triclinic AlMo₃O₈ (space group P1̄), wavelength: 555, thickness: 200
functional: r2SCAN meta-GGA
reflectance at 555 nm: 19 %
plasmonic quality −ε1/ε2 at 555 nm: 0.00
lightness L*: 51
redness a*: 0.00
yellowness b*: -9
chroma C*: 9